Simulation summary

[DFT (r2SCAN)] Rb2Si3B2O10 (space group Fdd2): formation energy = -2.81 eV/atom
[DFT (r2SCAN)] monoclinic Dy2O3 (remark: 4f moments left out): magnetic moment = 0.00 μB/atom